Calculated properties

1. Fe3Am(BO3)4 (C2, #5): r2SCAN+U shifted to the HSE06 gap n(589 nm) at 54° from c 1.88, refractive index along the b axis at 589 nm 1.95, index of refraction at 589 nm along a principal axis tilted 30° from a 1.95
2. AgCu2PdCl6 (P-1, #2): r2SCAN+U+rVV10 volume per atom 21 A^3/atom